r²SCAN gives Ag6(TeO6)(O2) (R-3) a computed E_g (direct) of 0.14 eV.

r²SCAN gives Zr3TeO8 (P21) a magnetic moment per atom of 0.0 μB/atom.

r2SCAN+rVV10 predicts that Ca2CdS3 (P-3m1) has a ΔE_f of -1.9 eV atom⁻¹.

HSE predicts that Rb2VSe3 (rubidium vanadium selenide) (C2/m) has a computed band-gap energy of 2.2 eV.

In the lab, ZnO (P63mc) shows an ionisation energy of 7.82 eV (photothreshold). r²SCAN predicts that the (110) facet of ZnO (zinc oxide) (F-43m) has an ionization potential (IP) of 6.1 eV.

HSE gives BaAu2GeSe4 (I222) a computed E_g (direct) of 1.04 eV.

r2SCAN+rVV10 gives the (0001) facet of Hf2NI2 (P-3c1) a surface formation energy of 0.2 J/m².

r²SCAN predicts that the (0001) facet of NaPbBi7Si6O24 (P3) (remark: may be polar) has a surface formation energy of 0.8 J/m².

r2SCAN+rVV10 gives the (100) facet of Cu2SiS3 (Cmc21) a semilocal EA of 3.56 eV and an IE (semilocal DFT) of 5.08 eV.

r²SCAN gives SnWO4 (tin tungsten oxide) (Pnma) a magnetic moment per atom of 0.0 μB/atom.

the study of a defect (r2SCAN, against HSE06's band edges) predicts that interstitial Cl in BeAl2SiN4 (Pc) has a defect formation energy at mid-gap under the most favorable growth conditions of 9.02 eV and a formation energy of interstitial Cl at mid-gap, referenced to elemental Cl of 7.39 eV.

HSE gives BaMgO2 (barium magnesium oxide) (P3121) a magnetic moment per atom of 0.0 μB/atom.